{"compound": "a Si dangling bond (backed by two Si and one Ge) near the interface of SiO2 on Si0.5Ge0.5(001) strained to Si", "system": "0.8 Å into the Si0.5Ge0.5 from interface 2, total charge 0, reaction: Si-H + NH3 → Si-NH2 + H2", "method": "r2SCAN + harmonic transition-state theory", "remark": "one path at one site in one model; may include a change elsewhere in the stack; only H's modes are counted; no tunnelling; not checked against measurements", "ratio of forward rate constants for H and D, k_f(H)/k_f(D), at 125 °C": 6.0, "ratio of forward rate constants for H and D, k_f(H)/k_f(D), at 400 °C": 3.0, "k_H/k_D for the reverse reaction at 125 °C": 2.8, "k_H/k_D for the reverse reaction at 400 °C": 2.3}